Computed values

With LAK with a full core hole on r2SCAN geometries, we obtain for an O atom (of a hydroxyl; neighbours Zn at 1.94 Å (which has 4 O), Zn at 2.22 Å (5 O), In at 2.26 Å (6 O); H at 0.991 Å; 0.99 Å from the defect) at interstitial H (charge +1; as a hydroxyl; nearest metals Zn at 2.2 Å, Zn at 2.3 Å, Zn at 2.4 Å, In at 2.8 Å and In at 2.9 Å) in amorphous mixed oxide of indium, gallium and zinc in the atomic proportions 5:1:6 (broadened by 1 eV, energy scale aligned to the experimental peak of ZnO) (remark: not checked against measurements; a learned potential made the glass) a maximum cross-section σ_max of the 1st of 2 O K-edge absorption peaks of 1.42 Mb and a cross section at the 2nd of 2 maxima in the O K-edge NEXAFS of 0.43 Mb.
With r2SCAN with a full core hole, we obtain for an O atom (neighbours Ga at 1.89 Å (which has 4 O), Ga at 1.90 Å (4 O), In at 2.28 Å (6 O)) in amorphous form of InGaZnO4 (defect-free, melt-quenched sample 5, broadened by 1 eV, energy scale aligned to the experimental peak of ZnO) (remark: not checked against measurements; a learned potential made the glass) a maximum cross-section σ_max of the 1st of 3 O K-edge absorption peaks of 1.19 Mb, a cross section at the 2nd of 3 maxima in the O K-edge NEXAFS of 1.08 Mb and an O K-edge XANES intensity at the top of peak 3 of 3 (as a cross section) of 0.35 Mb.
Calculations on an O atom (neighbours In at 2.10 Å (which has 5 O), In at 2.11 Å (6 O), In at 2.15 Å (6 O)) in amorphous mixed oxide of indium, gallium and zinc in the atomic proportions 5:1:3 (defect-free, melt-quenched sample 1, broadened by 1 eV, energy scale aligned to the experimental peak of ZnO) with r2SCAN with half a core hole (remark: not checked against measurements; a learned potential made the glass) yield a maximum cross-section σ_max of the 1st of 5 O K-edge absorption peaks of 0.95 Mb, a cross section at the 2nd of 5 maxima in the O K-edge NEXAFS of 0.86 Mb, an O K-edge XANES intensity at the top of peak 3 of 5 (as a cross section) of 1.02 Mb, an O K-edge absorption cross section at the 4th of 5 peaks of 0.47 Mb and an O K-edge absorption cross section at the 5th of 5 peaks of 0.42 Mb.
With r2SCAN with half a core hole, we obtain for an O atom (of a hydroxyl; neighbours Ga at 1.96 Å (which has 5 O), In at 2.09 Å (6 O); H at 1.008 Å; 1.01 Å from the defect) at interstitial H (charge +1; as a hydroxyl; nearest metals Ga at 2.5 Å, Ga at 2.7 Å, In at 2.7 Å, In at 2.7 Å and Ga at 2.8 Å) in amorphous InGaO_x (In/Ga = 1/1) (broadened by 1 eV, energy scale aligned to the experimental peak of ZnO) (remark: not checked against measurements; a learned potential made the glass) a maximum cross-section σ_max of the 1st of 2 O K-edge absorption peaks of 0.93 Mb and a cross section at the 2nd of 2 maxima in the O K-edge NEXAFS of 1.34 Mb.
With r2SCAN with a full core hole, we obtain for an O atom (neighbours In at 2.07 Å (which has 4 O), In at 2.13 Å (4 O), In at 2.26 Å (5 O), In at 2.29 Å (5 O); 3.95 Å from the defect) at an O vacancy (charge +2; the missing O was bonded to 4 In; nearest metals In at 2.2 Å, In at 2.3 Å, In at 2.3 Å, In at 2.7 Å and In at 3.6 Å) in amorphous form of In2O3 (broadened by 1 eV, energy scale aligned to the experimental peak of ZnO) (remark: not checked against measurements; a learned potential made the glass; includes a lasting rearrangement of the glass) a maximum cross-section σ_max of the 1st of 2 O K-edge absorption peaks of 1.26 Mb and a cross section at the 2nd of 2 maxima in the O K-edge NEXAFS of 0.85 Mb.
Calculations on an O atom (neighbours Ga at 1.83 Å (which has 4 O), Ga at 1.95 Å (5 O), In at 2.21 Å (6 O); 3.92 Å from the defect) at an O vacancy (charge 0; the missing O was bonded to 2 In, 1 Ga and 1 Zn; nearest metals Zn at 1.5 Å, In at 1.9 Å, Ga at 2.5 Å, In at 2.6 Å and Zn at 3.1 Å) in amorphous In-Ga-Zn oxide (In:Ga:Zn = 2:1:2) (1 eV broadening, energy scale calibrated to ZnO's measured peak) with LAK with a full core hole on r2SCAN geometries (remark: not checked against measurements; a learned potential made the glass) yield a maximum cross-section σ_max of the 1st of 2 O K-edge absorption peaks of 1.22 Mb and a cross section at the 2nd of 2 maxima in the O K-edge NEXAFS of 0.73 Mb.
With r2SCAN with a full core hole, we obtain for an O atom (neighbours Ga at 1.86 Å (which has 4 O), Ga at 1.86 Å (4 O), Zn at 2.06 Å (4 O); 2.3 Å from the defect) at an O vacancy (charge +2; the missing O was bonded to 1 In, 1 Ga and 1 Zn; nearest metals Ga at 2.3 Å, Zn at 2.4 Å, In at 2.5 Å, Ga at 2.7 Å and Zn at 3.2 Å) in amorphous mixed oxide of indium, gallium and zinc in the atomic proportions 1:3:6 (broadened by 1 eV, energy scale aligned to the experimental peak of ZnO) (remark: not checked against measurements; a learned potential made the glass) a maximum cross-section σ_max of the 1st of 3 O K-edge absorption peaks of 0.95 Mb, a cross section at the 2nd of 3 maxima in the O K-edge NEXAFS of 0.79 Mb and an O K-edge XANES intensity at the top of peak 3 of 3 (as a cross section) of 0.56 Mb.
Calculations on an O atom (of a hydroxyl; neighbours Zn at 2.00 Å (which has 4 O), In at 2.13 Å (6 O), In at 2.22 Å (6 O); H at 1.026 Å; 1.03 Å from the defect) at interstitial H (charge +1; as a hydroxyl; nearest metals Zn at 2.2 Å, Zn at 2.6 Å, In at 2.6 Å, In at 2.7 Å and In at 2.8 Å) in amorphous mixed oxide of indium, gallium and zinc in the atomic proportions 4:2:3 (broadened by 1 eV, energy scale aligned to the experimental peak of ZnO) with r2SCAN with a full core hole (remark: not checked against measurements; a learned potential made the glass) yield a cross-section at the top of the only O K-edge NEXAFS peak of 1.32 Mb.
Calculations on an O atom (neighbours Ga at 1.81 Å (which has 4 O), Ga at 1.92 Å (5 O), In at 2.18 Å (6 O)) in amorphous In-Ga-Zn oxide (In:Ga:Zn = 2:2:1) (defect-free, quenched sample 1, 1 eV broadening, energy scale calibrated to ZnO's measured peak) with LAK with a full core hole on r2SCAN geometries (remark: not checked against measurements; a learned potential made the glass) yield a maximum cross-section σ_max of the 1st of 3 O K-edge absorption peaks of 1.11 Mb, a cross section at the 2nd of 3 maxima in the O K-edge NEXAFS of 0.58 Mb and an O K-edge XANES intensity at the top of peak 3 of 3 (as a cross section) of 0.37 Mb.
With LAK with a full core hole on r2SCAN geometries, we obtain for an O atom (neighbours In at 2.15 Å (which has 6 O), In at 2.17 Å (5 O), In at 2.26 Å (6 O), In at 2.42 Å (6 O)) in amorphous In-Ga-Zn oxide (In:Ga:Zn = 10:1:1) (defect-free, quenched sample 3, 1 eV broadening, energy scale calibrated to ZnO's measured peak) (remark: not checked against measurements; a learned potential made the glass) a maximum cross-section σ_max of the 1st of 4 O K-edge absorption peaks of 0.93 Mb, a cross section at the 2nd of 4 maxima in the O K-edge NEXAFS of 0.86 Mb, an O K-edge XANES intensity at the top of peak 3 of 4 (as a cross section) of 0.48 Mb and an O K-edge absorption cross section at the 4th of 4 peaks of 0.25 Mb.
Calculations on an O atom (neighbours Ga at 1.92 Å (which has 5 O), In at 2.08 Å (6 O), In at 2.11 Å (6 O)) in amorphous mixed oxide of indium, gallium and zinc in the atomic proportions 2:1:1 (defect-free, melt-quenched sample 4, broadened by 1 eV, energy scale aligned to the experimental peak of ZnO) with r2SCAN with a full core hole (remark: not checked against measurements; a learned potential made the glass) yield a maximum cross-section σ_max of the 1st of 3 O K-edge absorption peaks of 0.89 Mb, a cross section at the 2nd of 3 maxima in the O K-edge NEXAFS of 0.81 Mb and an O K-edge XANES intensity at the top of peak 3 of 3 (as a cross section) of 0.47 Mb.
With LAK with a full core hole on r2SCAN geometries, we obtain for the mean spectrum of 8 random O atoms in amorphous In-Zn oxide (In:Zn = 1:3) (defect-free, quenched sample 4, 1 eV broadening, energy scale calibrated to ZnO's measured peak) (remark: not checked against measurements; a learned potential made the glass) a cross-section at the top of the only O K-edge NEXAFS peak of 1.03 Mb.
With r2SCAN with half a core hole, we obtain for an O atom (neighbours Ga at 1.87 Å (which has 5 O), Ga at 1.90 Å (4 O), Zn at 1.98 Å (4 O); 3.96 Å from the defect) at an O vacancy (charge +2; the missing O was bonded to 1 In, 1 Ga and 1 Zn; nearest metals In at 2.2 Å, Ga at 2.5 Å, Zn at 2.7 Å, Zn at 3.0 Å and Ga at 3.8 Å) in amorphous mixed oxide of indium, gallium and zinc in the atomic proportions 1:3:2 (broadened by 1 eV, energy scale aligned to the experimental peak of ZnO) (remark: not checked against measurements; a learned potential made the glass; includes a lasting rearrangement of the glass) a maximum cross-section σ_max of the 1st of 4 O K-edge absorption peaks of 1.24 Mb, a cross section at the 2nd of 4 maxima in the O K-edge NEXAFS of 1.08 Mb, an O K-edge XANES intensity at the top of peak 3 of 4 (as a cross section) of 0.69 Mb and an O K-edge absorption cross section at the 4th of 4 peaks of 0.72 Mb.
Calculations on an O atom (neighbours Ga at 1.82 Å (which has 4 O), Zn at 1.97 Å (4 O), In at 2.08 Å (6 O)) in amorphous In-Ga-Zn oxide (In:Ga:Zn = 1:1:4) (defect-free, quenched sample 4, 1 eV broadening, energy scale calibrated to ZnO's measured peak) with r2SCAN with half a core hole (remark: not checked against measurements; a learned potential made the glass) yield a maximum cross-section σ_max of the 1st of 4 O K-edge absorption peaks of 0.95 Mb, a cross section at the 2nd of 4 maxima in the O K-edge NEXAFS of 1.09 Mb, an O K-edge XANES intensity at the top of peak 3 of 4 (as a cross section) of 0.65 Mb and an O K-edge absorption cross section at the 4th of 4 peaks of 0.47 Mb.
Calculations on an O atom (neighbours In at 2.11 Å (which has 4 O), In at 2.19 Å (6 O), In at 2.27 Å (6 O), In at 2.45 Å (5 O); 2.59 Å from the defect) at an O vacancy (charge +2; the missing O was bonded to 3 In; nearest metals In at 2.3 Å, In at 2.5 Å, In at 2.6 Å, In at 2.6 Å and Ga at 3.5 Å) in amorphous In-Ga oxide (In:Ga = 3:1) (1 eV broadening, energy scale calibrated to ZnO's measured peak) with LAK with a full core hole on r2SCAN geometries (remark: not checked against measurements; a learned potential made the glass) yield a maximum cross-section σ_max of the 1st of 3 O K-edge absorption peaks of 0.94 Mb, a cross section at the 2nd of 3 maxima in the O K-edge NEXAFS of 0.67 Mb and an O K-edge XANES intensity at the top of peak 3 of 3 (as a cross section) of 0.56 Mb.
With LAK with a full core hole on r2SCAN geometries, we obtain for an O atom (neighbours In at 2.10 Å (which has 6 O), In at 2.18 Å (5 O), In at 2.20 Å (6 O), In at 2.22 Å (6 O)) in amorphous InZnO_x (In/Zn = 1/1) (defect-free, melt-quenched sample 1, broadened by 1 eV, energy scale aligned to the experimental peak of ZnO) (remark: not checked against measurements; a learned potential made the glass) a maximum cross-section σ_max of the 1st of 2 O K-edge absorption peaks of 0.85 Mb and a cross section at the 2nd of 2 maxima in the O K-edge NEXAFS of 1.00 Mb.
With r2SCAN with half a core hole, we obtain for an O atom (neighbours Zn at 2.01 Å (which has 4 O), In at 2.16 Å (6 O), In at 2.17 Å (7 O), In at 2.44 Å (6 O)) in amorphous mixed oxide of indium, gallium and zinc in the atomic proportions 4:1:1 (defect-free, melt-quenched sample 4, broadened by 1 eV, energy scale aligned to the experimental peak of ZnO) (remark: not checked against measurements; a learned potential made the glass) a maximum cross-section σ_max of the 1st of 3 O K-edge absorption peaks of 1.21 Mb, a cross section at the 2nd of 3 maxima in the O K-edge NEXAFS of 0.89 Mb and an O K-edge XANES intensity at the top of peak 3 of 3 (as a cross section) of 0.56 Mb.
With r2SCAN with a full core hole, we obtain for an O atom (neighbours Ga at 1.84 Å (which has 4 O), Ga at 1.96 Å (5 O), Ga at 2.04 Å (4 O); 2.48 Å from the defect) at an O vacancy (charge 0; the missing O was bonded to 3 Ga; nearest metals Ga at 1.4 Å, Ga at 1.6 Å, Ga at 2.1 Å, Ga at 3.0 Å and Ga at 3.4 Å) in amorphous Ga2O3 (1 eV broadening, energy scale calibrated to ZnO's measured peak) (remark: not checked against measurements; a learned potential made the glass) a maximum cross-section σ_max of the 1st of 3 O K-edge absorption peaks of 1.19 Mb, a cross section at the 2nd of 3 maxima in the O K-edge NEXAFS of 0.90 Mb and an O K-edge XANES intensity at the top of peak 3 of 3 (as a cross section) of 0.47 Mb.
With LAK with a full core hole on r2SCAN geometries, we obtain for an O atom (neighbours In at 2.05 Å (which has 6 O), In at 2.11 Å (5 O), In at 2.20 Å (6 O)) in amorphous mixed oxide of indium, gallium and zinc in the atomic proportions 3:1:2 (defect-free, melt-quenched sample 3, broadened by 1 eV, energy scale aligned to the experimental peak of ZnO) (remark: not checked against measurements; a learned potential made the glass) a maximum cross-section σ_max of the 1st of 3 O K-edge absorption peaks of 1.14 Mb, a cross section at the 2nd of 3 maxima in the O K-edge NEXAFS of 0.71 Mb and an O K-edge XANES intensity at the top of peak 3 of 3 (as a cross section) of 0.60 Mb.